Task: estimate the r2SCAN result for Tm5SiS5 (C2/m).
Answer: formation energy -2.11 eV per atom